DFT results

Task: estimate the DFT-r2SCAN result for Ar diffusing interstitially in tantalum nitride (TaN) (space group P-62m) (on the way Ar takes a site of N and pushes that atom out) (remark: not checked against measurements; the small cell strains the interstitial, raising its energy; the small cell strains the saddle, raising its energy; a lower path may have been missed).
Answer: [001] migration barrier ΔE<sub>mig</sub> without zero-point vibrational energy (ZPVE) 3.33 eV and [001] migration barrier ΔE<sub>mig</sub> including zero-point vibrational energy (ZPVE) 3.29 eV

Task: estimate the RPBE on rescaled r²SCAN geometries result for F diffusing interstitially in Os (space group P6<sub>3</sub>/mmc) (remark: not checked against measurements; reaching this path from the most stable site may cost more).
Answer: [001] migration barrier ΔE<sub>mig</sub> without zero-point vibrational energy (ZPVE) 0.97 eV and E<sub>m</sub> along [001] (incl. r2SCAN ZPE) 0.90 eV

Q: What does r²SCAN+rVV10 on rescaled r²SCAN geometries give for H diffusing interstitially in tantalum silicide (TaSi<sub>2</sub>) (space group P6<sub>2</sub>22) (remark: not checked against measurements)?
A: The [001] migration barrier ΔE<sub>mig</sub> without zero-point vibrational energy (ZPVE) is 0.43 eV and the E<sub>m</sub> along [001] (incl. r2SCAN ZPE) is 0.42 eV.

Q: What does DFT-r2SCAN give for N diffusing interstitially in molybdenum carbide (Mo<sub>2</sub>C) (space group Pbcn) (at rest N takes a site of C and pushes that atom out) (remark: not checked against measurements; the lowest interstitial has a host atom off its site, which may take a high barrier to reach; in the undisturbed crystal it would dissolve less, bind to vacancies more strongly and perhaps move faster; reaching this path from the most stable site may cost more)?
A: The [001] migration barrier ΔE<sub>mig</sub> without zero-point vibrational energy (ZPVE) is 1.53 eV and the [001] migration barrier ΔE<sub>mig</sub> including zero-point vibrational energy (ZPVE) is 1.51 eV.